Calculated properties

zircon-type HfSiO4, interstitial Ti (Ti_i) by r2SCAN meta-GGA (remark: the spin is unsure; a lower state may be missing) => on-site magnetic moment of Ti in the +2 charge state, integrated over the PAW sphere 1.38 Bohr magnetons, on-site magnetic moment of Ti in the -1 charge state, integrated over the PAW sphere 0.88 Bohr magnetons, on-site magnetic moment of Ti in the -2 charge state, integrated over the PAW sphere 1.53 Bohr magnetons